DFT results

diffusion of the pair of substitutional Si and a vacancy on Ru sites along the Σ3 (111)[1-10] symmetric tilt grain boundary in CsCl-type RuAl | DFT (r2SCAN) (remark: not checked against measurements; the defect's lowest form includes an antisite, and might come apart; a path might leave an antisite behind) | migration barrier (along [1-10]) 1.92 eV | migration barrier (along [11-2]) 1.92 eV
a shorted capacitor of wurtzite Al0.67Sc0.33N (0001) between Pt(111) electrodes, 8 cation planes thick, ordered alloy with zigzag chains of the rarer cation, fcc Pt strained to fit the film, abrupt single-domain model, with 1 N removed and 1 O added for each outermost cation at its top interface, polarized toward the top interface | TASK on r²SCAN+rVV10 geometries (remark: not checked against measurements; a band edge is near the Fermi level in r2SCAN+rVV10, so carriers may spill into the film) | shift of the top interface's electron barrier from the stoichiometric interface's -2.61 eV
β-Si3N4(0001) covered with NH2 (6.0 nm⁻²) and NH (6.0 nm⁻²), band of the rock of NH2 bonded to Si (one mode per cell) at the reacting site after the step N-H* + SiMe3Cl → N-SiMe3* + HCl, lateral cell size 1.5 nm² | DFT (PBEsol) (remark: not checked against measurements; the product may have lower forms; rough, from few k-points) | infrared intensity (per cell, summed over both in-plane directions) 140 km/mol
bare rutile TiO2(110), ordered monolayer of the carboxylic acid C7H5F9O2 (R-COOH → RCOO* + H*, R = 1H,1H,2H,2H-perfluorohexyl, H* on a surface anion), areal density 2.61 nm⁻², 1-molecule supercell | optB88-vdW on rev-vdW-DF2 geometries (remark: not checked against measurements; sensitive to the slab's thickness) | reaction energy per molecule (from the uncoated surface and the gas, negative if favourable) -2.61 eV
amorphous Ga-Zn oxide (Ga:Zn = 5:1), O atom (bonded to 2 Ga; 3.06 Å from the defect) at interstitial H (charge -1; as H on metal; nearest metals Ga at 1.7 Å, Ga at 1.8 Å, Ga at 2.8 Å, Ga at 3.0 Å and Ga at 3.6 Å) | DFT (r2SCAN) (remark: not checked against measurements; a learned potential made the glass; usually not the lowest form at this charge; includes a lasting rearrangement of the glass; without the cell's charged background, about 0.2 eV higher per unit of positive charge; with the core hole its sign may differ) | initial-state O 1s binding-energy shift (relative to its element's mean in the defect-free film) -0.53 eV | initial-state O 1s binding-energy shift (relative to the same atom without the defect) 0.06 eV
reaction Si2H6* + Cl* → SiH3SiH2* + HCl* on Si-terminated IrSi(011) (axes b < a < c) precovered with 8.9 Cl per nm², simulation cell of 1.57 nm² in the surface plane | harmonic transition-state theory on r²SCAN+rVV10//rev-vdW-DF2 (remark: the same calculation in rev-vdW-DF2 missed its lab check on clean surfaces' barriers) | log10 of the forward rate constant in s⁻¹ (200 °C, per site at unit coverages) -3.1 | log10 of the forward rate constant in s⁻¹ (300 °C, per site at unit coverages) -0.6 | log10 of the forward rate constant in s⁻¹ (400 °C, per site at unit coverages) 1.2 | log10 of the backward rate constant in s⁻¹ (300 °C, per site at unit coverages) -9.5
Bi monomer at an A step (square microfacet) on Au(111) | transition-state theory on RPBE with r²SCAN+rVV10's prefactor (remark: the same calculation in r2SCAN+rVV10 missed its lab check on barriers) | rate per path of hopping along the step's foot (25 °C) 16000 s⁻¹ | rate per path of hopping along the step's foot (100 °C) 690000 s⁻¹ | rate per path of hopping along the step's foot (250 °C) 5e+07 s⁻¹ | rate per path of hopping along the step's foot (400 °C) 5.4e+08 s⁻¹
MgO, nearest-neighbor Ti_Mg–B_Mg pair, defect charge +1, C1 point symmetry | PBEsol at r²SCAN's lattice | mean distance from B to 3 O neighbours (for the defect's B) 1.416 Å